| crystal | symmetry | system | functional | result |
|---|---|---|---|---|
| Ba$_3$Al$_2$P$_4$ | Pnma | (110) surface plane | r2SCAN | surface energy 0.61 J/m² |
| Y$_3$P$_2$S | Immm | - | r2SCAN | volume 22.3 Å³ per atom |
| Sc$_4$BiS$_2$ | P6$_3$/mmc | - | r2SCAN+rVV10 | mean surface energy of the equilibrium shape 1.10 J/m²; flatness of the equilibrium shape 1; elongation of the equilibrium shape 1.22; sphericity of the equilibrium shape 0.94; formation energy of a 5 nm particle -1.234 eV per atom |
| KAgSn$_3$ | I4mm | - | r2SCAN | magnetic moment 0.00 μB per atom |